We ran r2SCAN+rVV10 on the reaction Cl* + H* → HCl(g) (recombinative desorption) at neighbouring atoms of two dimers in one row (Si-Cl and Si-H) on otherwise H-passivated Ge(001)-2×1 surface with Si as the topmost atomic layer (surface supercell of 2.56 nm²) (remark: the saddle may be that of another motion) and found that its zero-point correction to the activation barrier is -0.07 eV.
We ran hybrid DFT (HSE06) on the (Cl<sub>O</sub>–V<sub>Zr</sub>) defect complex in baddeleyite (ZrO<sub>2</sub>) (energetically preferred configuration in each charge state) (remark: not checked against measurements) and found that its lowest principal value of the elastic dipole (positive if it expands the crystal) (charge -3, Fermi level at the valence band top) is 3.4 eV, its middle principal value of the elastic dipole (positive if it expands the crystal) (charge -3, Fermi level at the valence band top) is 10.4 eV and its highest principal value of the elastic dipole (positive if it expands the crystal) (charge -3, Fermi level at the valence band top) is 20.0 eV.
When the reaction O-[C3H9Si]* + HfI4 → O-HfI3* + [C3H9Si]I at a full inhibitor layer of (dimethylamino)trimethylsilane (bound by SiMe3(NMe2) + H* → SiC3H9* + C2H7N; 2.5 per nm²) on amorphous HfO2 with 6.7 OH per nm² (1.19 nm² cell, gas at 10 Pa) is calculated with transition-state theory on r2SCAN+rVV10 (remark: not checked against measurements; from a constrained structure, not a true saddle; one patch of a glass that a learned potential made; with estimated vibrations), the log10 of the net rate per site in s⁻¹, ignoring competing reactions (150 °C) is -1.0, the log10 of the net rate per site in s⁻¹, ignoring competing reactions (250 °C) is -1.2 and the log10 of the net rate per site in s⁻¹, ignoring competing reactions (350 °C) is -1.3.
We ran r2SCAN + spin-orbit coupling + Boltzmann transport with a constant mean free path on CsCl-type YRh (at the r2SCAN equilibrium geometry) (remark: not checked against measurements) and found that its transverse orbital magnetoresistance Δρ/ρ (averaged over three axes, with field times mean free path at 100 T nm) is 3.5 %, its transverse orbital magnetoresistance Δρ/ρ (averaged over three axes, with field times mean free path at 1000 T nm) is 67 %, its longitudinal orbital magnetoresistance Δρ/ρ (averaged over three axes, with field times mean free path at 100 T nm) is 0.32 % and its longitudinal orbital magnetoresistance Δρ/ρ (averaged over three axes, with field times mean free path at 1000 T nm) is 4.1 %.